Simulation summary

Crystal & Symmetry & Case & experiment & Functional & Remark & Computed E_gap [eV] \\
\hline
ordered Cs0.5K0.5Cl & No. 166 & at 2 GPa & - & DFT-PBEsol & - & 5.18 \\
Mn2Ca2N & No. 123 & - & - & hybrid DFT (HSE06) & - & 0.00 \\
MgGa2GeN4 & Pmm2 & - & - & HSE06@PBE & - & 2.33 \\
BiRbTe2 & No. 194 & - & - & hybrid DFT (HSE06) & - & 1.53 \\
NbTa3HfC5 & No. 107 & - & - & BLYP & - & 0.00 \\
Cd3SeTe2 & No. 5 & +1.5% biaxial strain in the (001) plane & - & vdW-DF-cx & - & 0.00 \\
ordered Ga0.75Al0.25N & No. 6 & -2% biaxial strain in the (001) plane & Ga0.75Al0.25N (alloy, amorphous): optical gap 4.1 eV (film, from transmission cutoff near 300 nm, UV-visible transmission) & HSE06@PBE & - & 3.91 \\
rocksalt BaSe & No. 225 & - & band gap 3.7 eV & DFT (r2SCAN) & - & 2.39 \\
Al2O3 & No. 115 & - & Al2O3 (hR10, R-3c): band gap 8.7 eV (ceramic, >99% purity) & HSEsol & - & 1.59 \\
ordered Ge0.125Si0.875 & No. 146 & +2.4% biaxial strain in the (0001) plane & - & GFN1-xTB (tight binding) & doubtful: so small a gap may close between the k-points & 0.05 \\
4H-SiC & - & - & band gap 3.3 eV (4H, approximate) & HSE06@PBE & - & 3.19 \\
TaSc3O7 & No. 20 & - & - & DFT-PBE & - & 3.45 \\